First-principles data

Task: estimate the HSE06 result for Ba3S7Ti2 (space group I4/mmm, tetragonal).
Answer: calculated E_gap 0.57 eV

Q: What does AM05 give for Al6NbZr (space group C2/m, monoclinic)?
A: The density of states N(E) averaged over approximately EF ± 0.2 eV is 0.287 states/eV per atom.

Q: What does LAK give for IrTi2V2 (space group I4/mmm, tetragonal)?
A: The density of states N(E) averaged over approximately EF ± 0.2 eV is 0.979 states/eV per atom.

Task: estimate the PBEsol result for CuMg3O4 (space group Pm-3m, cubic).
Answer: density of states N(E) averaged over approximately EF ± 0.4 eV 0.170 states/eV per atom and largest normal-mode wavenumber at the simulation cell's Brillouin-zone center 548.9 cm^-1

Task: estimate the r2SCAN+SOC result for CLaSSc (space group R3m, rhombohedral).
Answer: volume 19.2 A^3/atom

Q: What does r2SCAN give for FeAsTe (space group P21/c)?
A: The ΔEf is -0.12 eV/atom.

Task: estimate the GFN1-xTB (tight binding) result for Pb3Se4Sn (space group R-3m, rhombohedral) (-2% biaxial strain parallel to (0001)).
Answer: energy difference ΔE with respect to the unstrained lattice 5.405 meV/atom and average in-plane normal stress (+ tensile, − compressive) -1.697 GPa

Q: What does SevenNet-0 (machine-learned potential) give for N2TaTi (space group P31m, trigonal)?
A: The lowest zone-center optical phonon frequency (negative if imaginary) is 87.25 cm^-1.